Calculated properties

With HSE06, we obtain for Mn replacing Si in β-Si3N4 (charge -2, spin 5/2, about Cs symmetry, nucleus: N with 2 Si at 1.65 Å and 1 Mn at 1.98 Å, 1.98 Å from the atom with the most spin) a ¹⁴N principal hyperfine coupling constant (smallest in magnitude) of 0.32 MHz, a nitrogen-14 hyperfine interaction tensor eigenvalue with the middle absolute value of 0.89 MHz, a principal ¹⁴N hyperfine coupling constant of largest magnitude of 1.65 MHz and a core-polarization correction to the ¹⁴N Fermi-contact hyperfine coupling of -0.34 MHz.

Calculations on interstitial Co in wurtzite GaN (P63mc) (charge +1, spin 1, about C3v symmetry, nucleus: N with 4 Ga at 1.94 to 1.96 Å, 5.55 Å from the atom with the most spin, mean of 3 alike) with HSE06 yield a ¹⁴N principal hyperfine coupling constant (smallest in magnitude) of 0.43 MHz, a nitrogen-14 hyperfine interaction tensor eigenvalue with the middle absolute value of 0.43 MHz, a principal ¹⁴N hyperfine coupling constant of largest magnitude of 0.71 MHz and a core-polarization correction to the ¹⁴N Fermi-contact hyperfine coupling of -0.05 MHz.

With HSE06, we obtain for C replacing N in w-AlN (charge +2, spin 1/2, about Cs symmetry, nucleus: N with 4 Al at 1.84 to 1.91 Å, 3.16 Å from the atom with the most spin, mean of 2 alike) (remark: this charge is never the stable one; the ground state is unsure) a ¹⁴N principal hyperfine coupling constant (smallest in magnitude) of 3.46 MHz, a nitrogen-14 hyperfine interaction tensor eigenvalue with the middle absolute value of 3.48 MHz, a principal ¹⁴N hyperfine coupling constant of largest magnitude of 10.4 MHz and a core-polarization correction to the ¹⁴N Fermi-contact hyperfine coupling of -2.17 MHz.